Crystal; Symmetry; System; Functional; Remark; Result; experimental value
ZrCuGaSe3; Cmcm; (110) surface, 10.8 Å film; MS1; -; calculated band gap 0.9 eV; -
Nb2Mo3Si10; Fmmm; (001) surface, 11.4 Å film; HSE03; doubtful: it includes the strain energy of another functional's geometry; surface energy 2.2 J/m²; -
W2Ta5Mo; No. 123; -; PBEsol+DMFT; -; "largest lasting moment of a d shell in the paramagnet 0.082 μB; largest instantaneous moment of a d shell 1.724 μB; mass enhancement of the quasiparticles 1.016"; -
La4PdPS2; No. 10; -; HISS; -; bulk modulus 77 GPa; -
alpha-dibismuth triselenide; -; -; HSE06+D3(BJ); -; "calculated widest gap near the Fermi level 0.576 eV; calculated gap between filled and empty levels 0.576 eV"; band gap = 0.27 eV (tetradymite, 298 K)
pentatantalum trisilicide; No. 69; -; MS-PBEl; -; density of states within about 0.4 eV of the Fermi level 0.362 states/eV per atom; -
Sc4ZrCu; No. 123; V_{Sc}⁰ (12-fold site), 24-atom supercell, referenced to the pure elements; DFT-r2SCAN; -; formation energy 2.2 eV; -
MgAgZn2; No. 119; -; HSE12; -; density of states within about 0.4 eV of the Fermi level 0.194 states/eV per atom; -